Simulation summary

formula & theory & remark & result \\
\hline
Cr(110) in contact with AlF3(10−10) & r2SCAN+rVV10 & - & spacing 1.79 Å \\
film of Si0.5Ta0.5O1.93N0.21 on 4H-SiC & r2SCAN with hybrid band edges & a learned potential made the glass; this method failed a lab check: barrier for electrons & electron barrier 0.927 eV \\